r2SCAN+rVV10 run on single Mo adatom on Al(111) with 0.25 ML Zr substituted into the top layer (remark: not checked against measurements; the adatom is metastable, as it's lower once it enters or rearranges the surface; functionals disagree on its spin; the added element's arrangement is assumed) finished: lowest hopping diffusion barrier = 0.130 eV, activation energy for adatom exchange with a surface atom = 0.210 eV
PBEsol run on Pt adatom on Ir(100) (remark: the same calculation in r2SCAN+rVV10 missed its lab check on barriers) finished: lowest hopping diffusion barrier = 1.072 eV, activation energy for adatom exchange with a surface atom = 1.169 eV
RPBE run on Na adatom on Pt(111) (remark: the same calculation in r2SCAN+rVV10 missed its lab check on barriers) finished: lowest hopping diffusion barrier = 0.025 eV
rev-vdW-DF2 run on isolated Cl adatom on a 1T-PtSe₂ monolayer (remark: the same calculation in r2SCAN+rVV10 missed its lab check on barriers) finished: lowest hopping diffusion barrier = 0.175 eV